Simulation summary

Crystal & measured & Theory & Remark & Result \\
\hline
Ta$_{3}$N$_{5}$(110) (Cmcm) covered by InGaO$_{3}$(0001) (P6$_{3}$/mmc) & - & r2SCAN+rVV10 with HSE06 band edges & - & band offset VBM(InGaO$_{3}$) − VBM(Ta$_{3}$N$_{5}$) -2.46 eV; band offset CBM(InGaO$_{3}$) − CBM(Ta$_{3}$N$_{5}$) -1.40 eV \\
Bi$_{2}$TeO$_{6}$(010) (Cmce) covered by Si$_{3}$N$_{4}$(10$\bar{1}$0) (P31c) & - & r2SCAN+rVV10 with HSE06 band edges & - & band offset VBM(Si$_{3}$N$_{4}$) − VBM(Bi$_{2}$TeO$_{6}$) 1.25 eV; band offset CBM(Si$_{3}$N$_{4}$) − CBM(Bi$_{2}$TeO$_{6}$) 4.42 eV \\
TbVO$_{4}$(110) (I4$_{1}$/amd) covered by CaTe(100) (Fm$\bar{3}$m) & - & r2SCAN+rVV10 with HSE06 band edges & 4f levels left out & band offset VBM(CaTe) − VBM(TbVO$_{4}$) 3.92 eV; band offset CBM(CaTe) − CBM(TbVO$_{4}$) 1.49 eV \\
R-3c Ga2O3(01-12) on Pnma Mg2SiO4(010) & - & r2SCAN+rVV10 with HSE06 band edges & - & band offset VBM(Ga$_{2}$O$_{3}$) − VBM(Mg$_{2}$SiO$_{4}$) -0.375 eV; band offset CBM(Ga$_{2}$O$_{3}$) − CBM(Mg$_{2}$SiO$_{4}$) -2.52 eV \\
I4/mmm Ca4P2O(001) on Fmmm Rb2P3(011) & - & r2SCAN+rVV10 with HSE06 band edges & - & band offset VBM(Ca$_{4}$P$_{2}$O) − VBM(Rb$_{2}$P$_{3}$) -0.618 eV; band offset CBM(Ca$_{4}$P$_{2}$O) − CBM(Rb$_{2}$P$_{3}$) 0.0611 eV \\
P63/mmc BaAgSb(0001) on R-3m Bi2Te2Se(0001) & - & r2SCAN+rVV10 with HSE06 band edges & - & band offset VBM(BaAgSb) − VBM(Bi$_{2}$Te$_{2}$Se) 1.78 eV; band offset CBM(BaAgSb) − CBM(Bi$_{2}$Te$_{2}$Se) 1.84 eV \\
Pm-3m CsPbCl3(100) on I-4 ZnGa2Te4(001) & - & r2SCAN+rVV10 with HSE06 band edges & - & band offset VBM(CsPbCl$_{3}$) − VBM(ZnGa$_{2}$Te$_{4}$) -0.291 eV; band offset CBM(CsPbCl$_{3}$) − CBM(ZnGa$_{2}$Te$_{4}$) -0.278 eV \\
BaSe(100) (Fm$\bar{3}$m) covered by RbIO$_{3}$(11$\bar{2}$0) (R3m) & - & r2SCAN+rVV10 with HSE06 band edges & - & band offset VBM(RbIO$_{3}$) − VBM(BaSe) -1.74 eV; band offset CBM(RbIO$_{3}$) − CBM(BaSe) -0.820 eV \\
BaSnO$_{3}$(110) (Pm$\bar{3}$m) covered by KYS$_{2}$(10$\bar{1}$4) (R$\bar{3}$m), lattice match 2 & - & r2SCAN+rVV10 with HSE06 band edges & - & band offset VBM(KYS$_{2}$) − VBM(BaSnO$_{3}$) 2.17 eV; band offset CBM(KYS$_{2}$) − CBM(BaSnO$_{3}$) 2.84 eV \\
BAs(110) (F$\bar{4}$3m) covered by GeO$_{2}$(10$\bar{1}$1) (P3$_{1}$21) & - & r2SCAN+rVV10 with HSE06 band edges & - & band offset VBM(GeO$_{2}$) − VBM(BAs) -3.51 eV; band offset CBM(GeO$_{2}$) − CBM(BAs) 0.165 eV \\
Fm-3m NaCl(100) on I4/mmm Sr2TiO4(001) & - & r2SCAN+rVV10 with HSE06 band edges & - & band offset VBM(NaCl) − VBM(Sr$_{2}$TiO$_{4}$) -1.38 eV; band offset CBM(NaCl) − CBM(Sr$_{2}$TiO$_{4}$) 1.77 eV \\
CuInS$_{2}$(110) (I$\bar{4}$2d) covered by RbCl(110) (Fm$\bar{3}$m) & - & r2SCAN+rVV10 with HSE06 band edges & - & band offset VBM(RbCl) − VBM(CuInS$_{2}$) -3.13 eV; band offset CBM(RbCl) − CBM(CuInS$_{2}$) 1.98 eV \\
Ga$_{2}$O$_{3}$(100) (C2/m) covered by AcOBr(001) (P4/nmm) & - & r2SCAN+rVV10 with HSE06 band edges & - & band offset VBM(AcOBr) − VBM(Ga$_{2}$O$_{3}$) 0.247 eV; band offset CBM(AcOBr) − CBM(Ga$_{2}$O$_{3}$) 1.26 eV \\
BP(110) (F$\bar{4}$3m) covered by ScAuSn(110) (F$\bar{4}$3m) & - & r2SCAN+rVV10 with HSE06 band edges & - & band offset VBM(ScAuSn) − VBM(BP) 0.837 eV; band offset CBM(ScAuSn) − CBM(BP) -0.958 eV \\
I4/m CsAgO(110) on Pm-3m PbTiO3(110) & - & r2SCAN+rVV10 with HSE06 band edges & - & band offset VBM(CsAgO) − VBM(PbTiO$_{3}$) 0.522 eV; band offset CBM(CsAgO) − CBM(PbTiO$_{3}$) 0.548 eV \\
TiCoSb(110) (F$\bar{4}$3m) covered by AlInAs$_{2}$(100) (P$\bar{4}$m2) [zincblende (110)] & - & r2SCAN+rVV10 with HSE06 band edges & - & band offset VBM(AlInAs$_{2}$) − VBM(TiCoSb) -0.462 eV; band offset CBM(AlInAs$_{2}$) − CBM(TiCoSb) -0.464 eV \\
YNiSb(110) (F$\bar{4}$3m) covered by Xe(110) (Fm$\bar{3}$m) & - & r2SCAN+rVV10 with HSE06 band edges & - & band offset VBM(Xe) − VBM(YNiSb) -5.11 eV; band offset CBM(Xe) − CBM(YNiSb) 1.46 eV \\
Fm-3m Ar(111) on C2/c Nb2O5(001) & - & r2SCAN+rVV10 with HSE06 band edges & - & band offset VBM(Ar) − VBM(Nb$_{2}$O$_{5}$) -2.04 eV; band offset CBM(Ar) − CBM(Nb$_{2}$O$_{5}$) 4.27 eV \\
CaZn$_{2}$As$_{2}$(10$\bar{1}$1) (P$\bar{3}$m1) covered by GdNbO$_{4}$(110) (C2/c) & - & r2SCAN+rVV10 with HSE06 band edges & 4f levels left out & band offset VBM(GdNbO$_{4}$) − VBM(CaZn$_{2}$As$_{2}$) -4.14 eV; band offset CBM(GdNbO$_{4}$) − CBM(CaZn$_{2}$As$_{2}$) -0.171 eV \\
As$_{2}$Te$_{3}$(001) (C2/m) covered by SnO(001) (P4/nmm) & - & r2SCAN+rVV10 with HSE06 band edges & - & band offset VBM(SnO) − VBM(As$_{2}$Te$_{3}$) 0.302 eV; band offset CBM(SnO) − CBM(As$_{2}$Te$_{3}$) -0.121 eV \\
KNdS$_{2}$(10$\bar{1}$4) (R$\bar{3}$m) covered by KrF$_{2}$(112) (I4/mmm), lattice match 2 & - & r2SCAN+rVV10 with HSE06 band edges & 4f levels left out & band offset VBM(KrF$_{2}$) − VBM(KNdS$_{2}$) -1.09 eV; band offset CBM(KrF$_{2}$) − CBM(KNdS$_{2}$) 0.480 eV \\
P4/nmm SmSF(001) on I-42d CuGaSe2(110) & - & r2SCAN+rVV10 with HSE06 band edges & 4f levels left out & band offset VBM(SmSF) − VBM(CuGaSe$_{2}$) -1.64 eV; band offset CBM(SmSF) − CBM(CuGaSe$_{2}$) -0.965 eV \\
Fm-3m LiI(100) on Fd-3m Si(100) & - & r2SCAN+rVV10 with HSE06 band edges & - & band offset VBM(LiI) − VBM(Si) -2.10 eV; band offset CBM(LiI) − CBM(Si) 1.75 eV \\
Al$_{2}$O$_{3}$(0001) (R$\bar{3}$c) covered by GaS(0001) (P6$_{3}$/mmc) & - & r2SCAN+rVV10 with HSE06 band edges & - & band offset VBM(GaS) − VBM(Al$_{2}$O$_{3}$) 1.01 eV; band offset CBM(GaS) − CBM(Al$_{2}$O$_{3}$) -4.91 eV \\
P21/c Sr2B2O5(001) on F-43m AlSb(110) & - & r2SCAN+rVV10 with HSE06 band edges & - & band offset VBM(Sr$_{2}$B$_{2}$O$_{5}$) − VBM(AlSb) -3.14 eV; band offset CBM(Sr$_{2}$B$_{2}$O$_{5}$) − CBM(AlSb) 1.48 eV \\
SiO$_{2}$(100) (P4$_{1}$2$_{1}$2) covered by BaMgF$_{4}$(010) (Cmc2$_{1}$) & - & r2SCAN+rVV10 with HSE06 band edges & - & band offset VBM(BaMgF$_{4}$) − VBM(SiO$_{2}$) -0.346 eV; band offset CBM(BaMgF$_{4}$) − CBM(SiO$_{2}$) 1.56 eV \\
P42/nmc Zn3P2(001) on Pm-3m BaSnO3(100) & - & r2SCAN+rVV10 with HSE06 band edges & - & band offset VBM(Zn$_{3}$P$_{2}$) − VBM(BaSnO$_{3}$) 2.71 eV; band offset CBM(Zn$_{3}$P$_{2}$) − CBM(BaSnO$_{3}$) 1.30 eV \\
CuGaS$_{2}$(110) (I$\bar{4}$2d) covered by NdGaO$_{3}$(100) (Pnma) & - & r2SCAN+rVV10 with HSE06 band edges & 4f levels left out & band offset VBM(NdGaO$_{3}$) − VBM(CuGaS$_{2}$) -2.80 eV; band offset CBM(NdGaO$_{3}$) − CBM(CuGaS$_{2}$) 0.687 eV \\
P63mc CdBr2(0001) [4H polytype] on Fd-3m Si(111) & - & r2SCAN+rVV10 with HSE06 band edges & - & band offset VBM(CdBr$_{2}$) − VBM(Si) -2.63 eV; band offset CBM(CdBr$_{2}$) − CBM(Si) 0.138 eV \\
ZnIn$_{2}$Te$_{4}$(100) (I$\bar{4}$) covered by TlInSe$_{2}$(211) (I4/mcm) & - & r2SCAN+rVV10 with HSE06 band edges & - & band offset VBM(TlInSe$_{2}$) − VBM(ZnIn$_{2}$Te$_{4}$) 0.942 eV; band offset CBM(TlInSe$_{2}$) − CBM(ZnIn$_{2}$Te$_{4}$) 0.444 eV \\
GaN(10$\bar{1}$0) (P6$_{3}$mc) covered by ZrO$_{2}$(101) (P4$_{2}$/nmc), lattice match 2 & the interface of GaN with ZrO2: valence band offset = 1 eV (GaN's edge is the higher, film, ZrO2 by atomic layer deposition, XPS), conduction band offset = 1.2 eV (ZrO2's edge is the higher, film, ZrO2 by atomic layer deposition, XPS) & r2SCAN+rVV10 with HSE06 band edges & - & band offset VBM(ZrO$_{2}$) − VBM(GaN) -2.29 eV; band offset CBM(ZrO$_{2}$) − CBM(GaN) 0.206 eV \\
P-1 HfZrO4(001) [baddeleyite (001)] on C2/c BiVO4(010) & - & r2SCAN+rVV10 with HSE06 band edges & - & band offset VBM(HfZrO$_{4}$) − VBM(BiVO$_{4}$) -0.581 eV; band offset CBM(HfZrO$_{4}$) − CBM(BiVO$_{4}$) 1.65 eV \\